First-principles data

an extra La atom in silicon-rich hydrogenated amorphous silicon nitride (SiN:H) with 13% H, charge +1, Fermi level at mid-gap, mean over cells' lowest sites by HSE06 on r²SCAN geometries (remark: not checked against measurements; the glass is a bond-switching model) => solution energy (against a free La atom) -5.09 eV
RuSi (Pm-3m), interstitial Pd by RPBE on r²SCAN geometries (remark: not checked against measurements; it pushes an atom of Si off its site) => solution energy (against bulk Pd) 6.82 eV
cubic WN (Pm-3m), O at a vacancy trap on the N sublattice, O neighboring 4 W, incl. N vacancy formation, μ_O from O2(g), μ_N from pure N by RPBE on rescaled r²SCAN geometries (remark: not checked against measurements) => solution energy (without zero-point energy) -2.05 eV, solution energy (with zero-point energy from r2SCAN) -2.01 eV
hexagonal Re (P6_3/mmc), N interstitial, lowest-energy site, N coordinated by 6 Re, relative to gas-phase N2 by r²SCAN+rVV10 on rescaled r²SCAN geometries (remark: the same calculation in r2SCAN missed its lab check on heats of solution) => solution energy (without zero-point energy) 0.06 eV, solution energy (with zero-point energy from r2SCAN) 0.09 eV
hexagonal TiB2 (P6/mmm), Ge substitutional on Ti, element-rich limits at μi = μi(pure element) or where a vacancy formation energy reaches zero, other compounds neglected by r2SCAN meta-GGA (remark: not checked against measurements; may not be converged with the cell's size) => solution energy (Ti-rich, Ge from bulk Ge) 7.58 eV, solution energy (B-rich, Ge from bulk Ge) 4.22 eV
HfC (Fm-3m), F trapped at a vacancy of C, F next to 6 Hf, including the vacancy's formation, F taken from F2 gas, removed C referred to the pure element by r2SCAN meta-GGA (remark: not checked against measurements) => solution energy (without zero-point energy) -3.37 eV, solution energy (with zero-point energy) -3.36 eV
tetragonal IrO2 (P4_2/mnm), Fe substitutional on O, element-rich limits at μi = μi(pure element) or where a vacancy formation energy reaches zero, other compounds neglected by r2SCAN meta-GGA (remark: not checked against measurements) => solution energy (Ir-rich, Fe from bulk Fe) 2.82 eV, solution energy (O-rich, Fe from bulk Fe) 4.25 eV
added Ge atom in a-Ni60Nb40, relaxation started from the biggest holes in the network, averaged over sites by r2SCAN meta-GGA (remark: not checked against measurements; a learned potential made the glass) => solution energy (against bulk Ge) -0.29 eV, solution energy at the easiest hop's saddle (against bulk Ge) 1.00 eV
orthorhombic IrSi (Pnma), Zn interstitial by RPBE on r²SCAN geometries (remark: not checked against measurements) => solution energy (against bulk Zn) 2.15 eV
glassy SiO_x at x = 1.75 (Si40O70 structural model), one triplet O2 molecule, lowest-energy interstitial site of one cell, centre 3.24 Å from the nearest pristine host atom, shortest nonbonded contact O···O 3.17 Å by rev-vdW-DF2 on r²SCAN+rVV10 geometries (remark: not checked against measurements; the glass is a bond-switching model; the search can miss sites where the gas takes an electron or reacts) => solution energy (from the free gas, negative if bound) -0.27 eV
Pd2Si (P-62m), Sc on Pd's site, the lowest of the inequivalent sites by optB86b-vdW on r²SCAN geometries (remark: not checked against measurements) => solution energy (against bulk Sc and bulk Pd) -0.84 eV
hexagonal NbN (P-6m2), Li interstitial by optB86b-vdW on r²SCAN geometries (remark: not checked against measurements) => solution energy (against bulk Li) 2.61 eV